1. bare, unpassivated (0001) surface of the α polymorph of Al2O3, surface O atom (bonded to 5 Al; 2.1 Å below the adsorbate-free surface's top heavy atom) beside the adsorbed product of the step Hf(NEtMe)4 → Hf(NEtMe)3* + NEtMe*, surface coverage 0.73 nm⁻²: PBEsol ΔSCF on r²SCAN+rVV10 geometries (remark: its lab check passed, but had no case like this; the product may have lower forms) O 1s XPS binding energy referred to the vacuum level of the surface before adsorption and calibrated to a single measured peak 535.93 eV, O 1s core-level shift with respect to the substrate line 0.47 eV
2. bare (001) surface of monoclinic HfO2, surface O atom (bonded to H and 2 Hf; donating an H bond to O; level with the adsorbate-free surface's top heavy atom) beside reacted acetylacetone (enol) (split into C5H7O2 (on Hf) and H (on O)), surface coverage 0.95 nm⁻²: HSE06 ΔSCF on r²SCAN+rVV10 geometries (remark: its lab check passed, but had no case like this; the surface is metastable, as it has a lower form; other products may be lower) O 1s XPS binding energy referred to the vacuum level of the surface before adsorption and calibrated to a single measured peak 537.39 eV, O 1s core-level shift with respect to the substrate line 1.35 eV